Simulation summary

InP (F-43m), Be on In's site at the perfect screw dislocation, Burgers vector 1/2⟨110⟩, line along ⟨110⟩, core structure: glide set, reconstructed with a double period, one defect per 16.7 Å of line by HSE06 on r2SCAN geometries (remark: not checked against measurements) => most stable charge state at the dislocation core with the Fermi level at mid-gap 1 e, most stable charge state in the bulk with the Fermi level at mid-gap -1 e, +1/-1 charge-state transition energy at the dislocation core, referenced to the bulk valence band edge 0.98 eV
protolytic elimination of HCl from GeCl4 + CH3CH2OH to form GeCl3OCH2CH3 in the gas phase by transition-state theory with Eckart tunneling on r2SCAN-D4//ωB97X-D3(BJ) (remark: the same calculation in ωB97M-V missed its lab check on rates) => log10(k_∞/cm³ molecule⁻¹ s⁻¹) at 100 °C -21.9, log10(k_∞/cm³ molecule⁻¹ s⁻¹) at 200 °C -20.4, log10(k_∞/cm³ molecule⁻¹ s⁻¹) at 300 °C -19.4, log10(k_∞/cm³ molecule⁻¹ s⁻¹) at 400 °C -18.6
Ge(100)-(2×1):H with H–Ge–Ge–H dimers, Xe atom (no bond to the surface) of reacted XeF2 (split into Xe (with no bond to the surface) and 2 × F (on Ge)), adsorption density 0.78 nm⁻² by PBEsol ΔSCF on r2SCAN+rVV10 geometries (remark: its lab check passed, but had no case like this; other products may be lower) => Xe 3d5/2 BE (vs. E_vac of the adsorbate-free surface, one-point calibration to experiment) 675.00 eV
monoclinic ZrO2, V_O-Ti_Zr pair, charge +1, spin 1/2, on the O site with 3 Zr at a mean 2.09 Å, about C1 symmetry, nucleus: Ti with 6 O at 1.95 to 2.33 Å, part of the defect and with the most spin by r2SCAN on HSE06 geometries (remark: transition-metal guests' couplings missed their lab check; the orbital term is left out, and may be large; in a test radical the isotropic part was over 25% off the all-electron value) => dipolar hyperfine constant T for ⁴⁷Ti (A∥ = a_iso + 2T) 13.5 MHz